- K2Zn3Sn2Sb6 [I-43m], temperature: 300: Boltzmann equation in r2SCAN mean lattice thermal conductivity at 300 K by the Boltzmann equation in r2SCAN 0.87 W/(m K), lattice thermal conductivity in its worst direction at 300 K by the Boltzmann equation in r2SCAN 0.87 W/(m K), ratio of the best direction's lattice thermal conductivity to the worst's at 300 K by the Boltzmann equation in r2SCAN 1.00, mean width of the phonons, as a share of their frequency, at 300 K by the Boltzmann equation in r2SCAN 2.75 %, share of the lattice thermal conductivity that is tunnelling between modes at 300 K by the Boltzmann equation in r2SCAN 16.23 %
- rhombohedral CaGaAl₃ON₄ [R3m], temperature: 300: Boltzmann equation in r2SCAN mean lattice thermal conductivity at 300 K by the Boltzmann equation in r2SCAN 54.49 W/(m K), lattice thermal conductivity in r2SCAN at 300 K in the worst direction 25.1 W/(m K), ratio of the best direction's lattice thermal conductivity to the worst's at 300 K by the Boltzmann equation in r2SCAN 2.75, mean width of the phonons, as a share of their frequency, at 300 K by the Boltzmann equation in r2SCAN 0.40 %, share of the lattice thermal conductivity that is tunnelling between modes at 300 K by the Boltzmann equation in r2SCAN 0.00 %
- RbInAs4 [C2], temperature: 300: Boltzmann equation in r2SCAN+rVV10 mean lattice thermal conductivity at 300 K by the Boltzmann equation in r2SCAN 1.29 W/(m K), lattice thermal conductivity in its worst direction at 300 K by the Boltzmann equation in r2SCAN 0.49 W/(m K), ratio of the best direction's lattice thermal conductivity to the worst's at 300 K by the Boltzmann equation in r2SCAN 4.23, mean width of the phonons, as a share of their frequency, at 300 K by the Boltzmann equation in r2SCAN 2.00 %, share of the lattice thermal conductivity that is tunnelling between modes at 300 K by the Boltzmann equation in r2SCAN 4.00 %
- CoTaO4 [P-421m], temperature: 300: Boltzmann equation in r2SCAN mean lattice thermal conductivity at 300 K by the Boltzmann equation in r2SCAN 18.35 W/(m K), lattice thermal conductivity in its worst direction at 300 K by the Boltzmann equation in r2SCAN 17.05 W/(m K), ratio of the best direction's lattice thermal conductivity to the worst's at 300 K by the Boltzmann equation in r2SCAN 1.11, mean width of the phonons, as a share of their frequency, at 300 K by the Boltzmann equation in r2SCAN 0.82 %, share of the lattice thermal conductivity that is tunnelling between modes at 300 K by the Boltzmann equation in r2SCAN 1.08 %
- cubic BiRhTe [P2₁3], temperature: 300: Boltzmann equation in r2SCAN+rVV10 mean lattice thermal conductivity at 300 K by the Boltzmann equation in r2SCAN 10.98 W/(m K), lattice thermal conductivity in its worst direction at 300 K by the Boltzmann equation in r2SCAN 10.98 W/(m K), ratio of the best direction's lattice thermal conductivity to the worst's at 300 K by the Boltzmann equation in r2SCAN 1.00, mean width of the phonons, as a share of their frequency, at 300 K by the Boltzmann equation in r2SCAN 0.35 %, share of the lattice thermal conductivity that is tunnelling between modes at 300 K by the Boltzmann equation in r2SCAN 0.76 %
- orthorhombic Be₆SiO₈ [Pmn2₁], temperature: 300: Boltzmann equation in r2SCAN mean lattice thermal conductivity at 300 K by the Boltzmann equation in r2SCAN 88.54 W/(m K), lattice thermal conductivity in r2SCAN at 300 K in the worst direction 66.1 W/(m K), ratio of the best direction's lattice thermal conductivity to the worst's at 300 K by the Boltzmann equation in r2SCAN 1.82, mean width of the phonons, as a share of their frequency, at 300 K by the Boltzmann equation in r2SCAN 0.25 %, share of the lattice thermal conductivity that is tunnelling between modes at 300 K by the Boltzmann equation in r2SCAN 0.66 %
- tetragonal Be₃PdTe₄ [P4₂/mmc], temperature: 300: Boltzmann equation in r2SCAN+rVV10 mean lattice thermal conductivity at 300 K by the Boltzmann equation in r2SCAN 21.37 W/(m K), lattice thermal conductivity in r2SCAN with dispersion forces at 300 K in the worst direction 7.32 W/(m K), ratio of the lattice thermal conductivity in r2SCAN with dispersion forces at 300 K in the best direction to that in the worst 3.9, mean width of the phonons, as a share of their frequency, in r2SCAN with dispersion forces at 300 K 0.3 %, share of the lattice thermal conductivity that is tunnelling between modes at 300 K by the Boltzmann equation in r2SCAN 0.67 %
- monoclinic HfSeS₂ [P2₁/m], temperature: 300: Boltzmann equation in r2SCAN+rVV10 mean lattice thermal conductivity at 300 K by the Boltzmann equation in r2SCAN 10.39 W/(m K), lattice thermal conductivity in r2SCAN with dispersion forces at 300 K in the worst direction 1.47 W/(m K), ratio of the best direction's lattice thermal conductivity to the worst's at 300 K by the Boltzmann equation in r2SCAN 14.31, mean width of the phonons, as a share of their frequency, in r2SCAN with dispersion forces at 300 K 1.0 %, share of the lattice thermal conductivity that is tunnelling between modes at 300 K by the Boltzmann equation in r2SCAN 1.00 %